crystal; space group; case; functional; remark; result
NiSi (nickel monosilicide); Pnma; C bound to the Si vacancy, nearest neighbors of C: 5 Ni; r2SCAN meta-GGA; -; "minimum C-Ni distance 1.93 Å; off-centre distance of carbon from the closest ideal silicon site (vacated) 0.33 Å"
single Fe adatom on clean tetragonal W2N(001) (β-Mo2N structure); -; -; rev-vdW-DF2; "the same calculation in r2SCAN+rVV10 missed its lab check on metal adatoms; the surface is metastable, as it has a lower form; one such structure, met by chance"; adsorption energy relative to the gas-phase atom after incorporation into or restructuring of the surface -4.920 eV
hydrogen-covered silicon (001)-2×1 surface containing nonrebonded SB steps; -; "reaction SnH4(g) + H* → SnH3* + H2(g) (exchange with a surface group; the molecule's Sn atom gives one of its own H atoms to the leaving group, and takes the surface's) at a surface Si atom at a step's edge, cell cross-section 4.73 nm² parallel to the surface"; transition-state theory on RPBE//r2SCAN+rVV10; not checked against measurements; "decadic logarithm of the rate per available site in 1/s, from the gas phase over the barrier, at 1 Torr and 400 °C -11.3; decadic logarithm of the rate per available site in 1/s, from the gas phase over the barrier, at 1 Torr and 600 °C -7.6; decadic logarithm of the rate per available site in 1/s, from the gas phase over the barrier, at 1 Torr and 800 °C -5.2; decadic logarithm of the rate per available site in 1/s, from the gas phase over the barrier, at 1 Torr and 1000 °C -3.6"
GaSb (110) surface, otherwise clean; -; "reaction SiH3* → SiH2* + H* (decomposition of an adsorbed fragment; the group's H moves to a surface Ga atom that is two bonds from its site, and its Si atom bonds to a surface Sb atom that is bonded to its site) at two bonded surface atoms (Ga-SiH3 and Sb-H), cell cross-section 1.58 nm² parallel to the surface"; r2SCAN+rVV10; -; "ZPVE correction to the activation barrier -0.06 eV; ΔZPE of reaction -0.02 eV"
the reaction CH2CHCH* → CHCHCH* + H* on Al/Cu-terminated η2-CuAl(001) (axes b < c < a); -; -; rev-vdW-DF2; not checked against measurements; energy change of the surface reaction, each species adsorbed on its own 0.33 eV
hydroxylated MgO(111), with 13.1 bridging OH per nm², after replacing 13.1 OH per nm² by Br; -; 0.92 nm² cell; r2SCAN+rVV10; "a rebuilt layer, which a real surface needn't reach; from a provisional projection"; "mean Br-Mg ICOHP for added bromine bonded to 2 Mg -1.43 eV; ICOBI bond index of the Br–Mg bonds, averaged over added Br with Mg coordination number 2 0.23"
TiSi (titanium monosilicide); Pnma; vacancy-assisted Os migration, on the Ti site, paired with a V_Ti, axes b < c < a, rich limits from the pure elements or spontaneous vacancy formation, competing phases ignored; PBEsol on r2SCAN geometries; "the same calculation in r2SCAN missed its lab check; diffusion in real samples may be far faster"; "Q with thermal equilibrium vacancies (Ti-rich limit) 6.24 eV; Q with thermal equilibrium vacancies (Si-rich limit) 4.53 eV"
RuTi; Pm-3m; vacancy-assisted Ir migration, substitutional on the Ru site, paired with V_Ru; PBEsol on r2SCAN geometries; "not checked against measurements; an upper bound; activation energies built on it missed their lab check"; "3D migration barrier 4.53 eV; E_saddle,max (solute hops) − E_min (solute–vacancy pair) 3.89 eV"